Calculated properties

CdHgS2 in R3m, (11-20) surface, 10.5 Å film by GGA-PBE -> surface formation energy 0.26 J m-2
Cu6AlSn in Pmm2 by PET-MAD-S 1.6 (machine-learned potential) -> cell volume per atom 13.0 Å³/atom
D022 tantalum trialuminide in I4/mmm, substitutional zinc impurity at the aluminum site (site 1 of 2), 6.67% Zn doping by LAK -> N(E) within ~0.4 eV of EF 0.197 states/eV per atom
Cs5ClBr4 in I4/m, (100) surface, 16.9 Å film by GGA-PBEsol -> avg. NN distance rNN 3.473 angstrom, slab thickness d between the centres of the outermost atoms 15.96 angstrom, minimum interatomic distance 3.382 angstrom
SnSb2Te4 in R-3m, sheet, 2-layer-thick film by r2SCAN+rVV10 -> energy of cleavage 0.34 J m-2
Ge3C in P3m1, (11-20) surface, 3.6 Å film by optB88-vdW (remark: doubtful: it includes the strain energy of another functional's geometry) -> surface formation energy 0.48 J m-2
Si5C3Sn2 in Cm by LDA -> cell volume per atom 15.2 Å³/atom
TlInS2-II in R-3m, neutral In-on-Tl antisite, 28-atom cell by GGA-PBEsol -> average outward displacement of the defect's nearest neighbors -0.014 angstrom, largest displacement magnitude among host-lattice atoms 0.014 angstrom
HfTiGe2Si2 in F222, (110) surface, 4.3 Å film by LDA (remark: doubtful: it includes the strain energy of another functional's geometry) -> surface formation energy 2.05 J m-2
YAl2Si2(11-20) slab in P-3m1, film thickness 8.4 Å by SevenNet-0 (machine-learned potential) -> surface formation energy 0.89 J m-2
NiCdSn2 in P-3m1, (10-10) surface, 14.6 Å film by vdW-DF2 -> surface formation energy 0.53 J m-2
WTiO4(001) slab in P2/c, film thickness 9.8 Å by GGA-PBE -> avg. NN distance rNN 1.906 angstrom, slab thickness d between the centres of the outermost atoms 9.498 angstrom, minimum interatomic distance 1.815 angstrom